Calculated properties

compound & space group & system & method & remark & result \\
\hline
MoTaS4 & P-6m2 & neutral S vacancy (next to 3 Ta), 24-atom cell, from the pure elements & r2SCAN+rVV10 & doubtful: it includes the strain energy of another functional's geometry & defect formation energy 2.99 eV \\
Sc$_{6}$TaNbO$_{14}$ & No. 5 & - & DFT-r2SCAN & - & directionally averaged hole effective mass (harmonic mean) 1.904 m_0 \\
TiTaNbC$_{3}$ & No. 44 & (010) surface, 8.9 Å film & DFT-PBE & - & mean nearest-neighbour (NN) spacing 2.132 angstrom; slab thickness between the outermost nuclei 6.766 angstrom; smallest interatomic separation 2.046 angstrom \\
Ga$_{2}$AlP$_{3}$ & No. 156 & neutral P-site vacancy (V$_\text{P}$) (next to 3 Al and 1 Ga), 24-atom cell, from the pure elements & DFT-PBE & - & defect formation energy 3.85 eV \\
ordered PdTe$_{0.5}$Se$_{1.5}$ & No. 4 & two-dimensional structure, 2 layers & DFT-r2SCAN & doubtful & electron affinity χ 4.24 eV \\
Mg$_{2}$TiGeO$_{6}$ & No. 146 & Cu-for-Mg substitution (Cu$_\text{Mg}$) (site 1 of 2), 1 in 8 & DFT-PBE & - & total spin moment per cell 1 Bohr magnetons; max. atomic spin moment m$_{s}$ 0.585 Bohr magnetons \\
Bi3SbTe6 & - & neutral Te vacancy (site 4 of 6) in a sheet, 20-atom cell, from the pure elements & DFT-PBE & - & defect formation energy 1.72 eV \\
ZrPtSi & No. 216 & (110) surface, 8.7 Å film & DFT-PBE & - & mean nearest-neighbour (NN) spacing 2.551 angstrom; slab thickness between the outermost nuclei 6.627 angstrom; smallest interatomic separation 2.454 angstrom \\